* Ti$_4$IrAu in P4/mmm: MS0 ΔH$_f$ -0.62 eV per atom
* GaSbO$_4$ (gallium antimonate) in F$\bar{4}$3m: WC ΔH$_f$ -1.01 eV per atom